Computed values

| Crystal | Symmetry | Case | Functional | N↑ − N↓ in the atom's Voronoi cell [electrons] |
|---|---|---|---|---|
| monoclinic InGaZnO4 | P2/m, No. 10 | In vacancy, Ga and Zn ordered in rows, charge -2, spin 1/2, on the In site with 6 O at a mean 2.19 Å, about Cs symmetry, nucleus: In with 6 O at 2.13 to 2.23 Å, 5.07 Å from the atom with the most spin, mean of 2 alike | HSE06 | 0.000 |